DFT results

Bi₂MgCaNa₂ [Pmc2₁] / r2SCAN+rVV10 / electron mass (along c): 0.067 m_e / electron mass (along a): 0.081 m_e / electron mass (along b): 0.085 m_e
ScYBa₂O₅ [Cmc2₁] / r²SCAN / electron mass (along a): 0.43 m_e / electron mass (along c): 0.72 m_e / electron mass (along b): 1.9 m_e
MnLi₂SiSe₄ [Pmn2₁] / r²SCAN / electron mass (along a): 0.99 m_e / electron mass (along b): 2.5 m_e / electron mass (along c): 4.2 m_e
C₇H₈Cl₃N [P2₁/c] / r2SCAN+rVV10 / electron mass (at 15° from the normal to the ab plane): 5.6 m_e / electron mass (along b): 8.8 m_e / electron mass (at 15° from a): 15 m_e
Mg₂CaSe₃ [Immm] / r²SCAN / electron mass (along a): 0.40 m_e / electron mass (along b): 0.52 m_e / electron mass (along c): 0.53 m_e
W₃Se₄S₂ [P6̄m2] / r2SCAN+rVV10 / electron mass (in the ab plane): 0.29 m_e
KCd2Zn2As2P [R-3m] / r²SCAN / electron mass (in the ab plane): 0.075 m_e / electron mass (along c): 0.15 m_e
PdPaI6 [C2/m] / r2SCAN+rVV10 / electron mass (along c): 0.27 m_e / electron mass (along b): 10 m_e
AgBiSnS4 [Imma] / r2SCAN+rVV10 / electron mass (along b): 0.24 m_e / electron mass (along a): 0.35 m_e / electron mass (along c): 0.41 m_e
Ag3Sb3O6(PO4)2 [P21/c] / r²SCAN / electron mass (along b): 0.34 m_e / electron mass (at 7° from c): 0.35 m_e / electron mass (at 7° from the normal to the bc plane): 0.41 m_e
LiNa₂PS₄ [I4̄2m] / r²SCAN / electron mass (in the ab plane): 0.61 m_e / electron mass (along c): 0.83 m_e
SiO₂ [I4/mcm] / r²SCAN / electron mass (in the ab plane): 0.64 m_e / electron mass (along c): 0.61 m_e [experimental value: SiO2 (amorphous): electron mass 0.5 m_e (film, tunnelling effective mass, thermally grown thin oxide, Fowler-Nordheim tunnelling)]
C9H4CoN2O4 [P21/c] / r2SCAN+rVV10 / electron mass (at 13° from the normal to the bc plane): 16 m_e / electron mass (along b): 18 m_e
PuFeSrO₆ [P3̄1c] / r2SCAN+U / electron mass (in the ab plane): 13 m_e / electron mass (along c): 41 m_e
VIrPdO₆ [P3̄1c] / r²SCAN / electron mass (in the ab plane): 1.5 m_e / electron mass (along c): 0.41 m_e
Na2CaWF8 [Pmmm] / r2SCAN+U / electron mass (along a): 0.67 m_e / electron mass (along b): 28 m_e
DyHI₂ [R3m] / r2SCAN+rVV10 / electron mass (in the ab plane): 1.2 m_e / electron mass (along c): 0.46 m_e
CaSiAs2 [I-42d] / r²SCAN / electron mass (in the ab plane): 0.53 m_e / electron mass (along c): 0.52 m_e
Rb2CaHg2Se4 [C2/m] / r2SCAN+rVV10 / electron mass (along b): 0.18 m_e / electron mass (at 2° from the normal to the bc plane): 0.25 m_e / electron mass (at 2° from c): 0.32 m_e
RhCoZnO₄ [Imma] / r2SCAN+U / electron mass (along b): 0.72 m_e / electron mass (along c): 0.82 m_e / electron mass (along a): 0.97 m_e
V₂UO₈ [Pnma] / r²SCAN / electron mass (along b): 11 m_e / electron mass (along a): 12 m_e / electron mass (along c): 16 m_e
NaKGeO₃ [Pna2₁] / r²SCAN / electron mass (along c): 0.43 m_e / electron mass (along a): 0.45 m_e / electron mass (along b): 0.47 m_e
Bi2(O2)F6 [P21/c] / r²SCAN / electron mass (at 9° from [101]): 39 m_e
V₃Mn₂O₈ [C2/m] / r2SCAN+U / electron mass (along c): 2.9 m_e / electron mass (along b): 26 m_e